DFT results

1. TaGa in P4/mmm: r2SCAN meta-GGA volume 16.3 Å³/atom
2. Sc3Hf2Sb3 in P63/mcm: r2SCAN meta-GGA density 7.93 g/cm³, energy above competing phases 42 meV/atom, cohesive energy 4.87 eV/atom, states at Fermi level 0.49 per eV per atom
3. Nb5Si2As in I4/mcm: r2SCAN meta-GGA formation energy -0.72 eV/atom
4. PbInIO6 in P312: r2SCAN meta-GGA formation energy -1.00 eV/atom
5. MgP2 in I4122: HSE06 hybrid DFT calculated least direct gap 1.98 eV
6. Gd2Co2Zn in Immm: DFT (PBEsol) mean spin polarisation of a current that phonons alone scatter -14 %, largest spin polarisation along any direction of a current that phonons alone scatter 15 %, size of the mean spin polarisation of a current that phonons alone scatter 14 %, phonon-limited resistivity at 300 K along the best direction 49.36 μΩ cm
7. MgCd3S4 in I-42m, temperature: 300: r2SCAN meta-GGA lattice thermal conductivity in its best direction at 300 K by the Boltzmann equation in r2SCAN 8.45 W/(m K), mean lattice thermal conductivity with one isotope of each element at 300 K by the Boltzmann equation in r2SCAN 8.55 W/(m K), share of the heat-carrying phonons' scattering that is by four-phonon collisions at 300 K by the Boltzmann equation in r2SCAN 20.8 %, free path beyond which half of the heat is carried at 300 K by the Boltzmann equation in r2SCAN 195.8 nm, lattice thermal conductivity along a at 300 K by the Boltzmann equation in r2SCAN 8.45 W/(m K), lattice thermal conductivity along b at 300 K by the Boltzmann equation in r2SCAN 8.45 W/(m K)
8. K4MgI6 in Im-3m: HSE06 hybrid DFT calculated band gap 4.40 eV
9. Li3MgZn in R3m, spin-orbit: if heavy: phonons alone in r2SCAN, at 300 K phonon-limited resistivity at 300 K 14.61 μΩ cm, mean free path of electrons at 300 K in r2SCAN, with any correction for spin-orbit coupling 8.1 nm
10. Na2Zn16Al in R3m: r2SCAN, with a core hole mean Al 2p3/2 binding energy with a core hole 72.67 eV, range of the Al 2p3/2 binding energies over the sites 0.00 eV
11. Pd4GaSn in Pmn21: r2SCAN, from the Fermi surface mean plasma frequency 3.80 eV
12. LaThCo4 in R3m: r2SCAN meta-GGA density 10.21 g/cm³, energy above competing phases 107 meV/atom, cohesive energy 4.78 eV/atom, states at Fermi level 0.52 per eV per atom
13. X2-Sc2SiO5: r2SCAN meta-GGA lattice thermal conductivity in its best direction at 300 K by the Boltzmann equation in r2SCAN 4.03 W/(m K)
14. Na3Cu2FeO6 in C2/m: r2SCAN+U with the gap of HSE06, with independent particles film's extinction coefficient k at 248 nm 1.01, film's refractive index n at 248 nm 1.45
15. beta′-As2Te3 in P21/m: r2SCAN+D4 with independent particles and HSE06's gap spread of the onset of absorption between polarisations 0.14 eV, limiting solar efficiency of a film 500 nm thick 21.0 %, electronic permittivity by independent particles 37.38, absorption coefficient at 589 nm 113.81 per μm
16. Y3In2Ga3O12 garnet: r2SCANh formation energy -2.77 eV/atom
17. AgZn2GaSe4 in I-42m: MPB, on r2SCAN with the gap of HSE06 least pitch of two waveguides at 1550 nm 1527 nm
18. Be2GeSiP4 in I-4: HSE06 hybrid DFT formation energy -0.40 eV/atom
19. orthorhombic PtGe (210): r2SCAN meta-GGA work function 5.01 eV
20. Tl6ZnCl8 in Fm-3m: HSE06 hybrid DFT calculated band gap 3.58 eV
21. Mg2CdZnS4 (110) in I-42m: r2SCAN meta-GGA surface energy 0.59 J/m2
22. Zn5SeS4 in I-4m2: DD-RSH-CAM with spin-orbit coupling calculated excess of the least direct gap over the band gap by DD-RSH-CAM 0.00 eV
23. Rb2Ba(CO3)2 in R-3m: Boltzmann equation in r2SCAN mean width of the phonons, as a share of their frequency, in r2SCAN at 300 K 23.8 %
24. chalcopyrite MgSiP2 in I-42d, gap: G0W0, wavelength: 589, thickness: 500: r2SCAN with independent particles and G0W0's gap, at long wavelengths long-wave refractive index by independent particles 2.696, long-wave birefringence by independent particles 0.017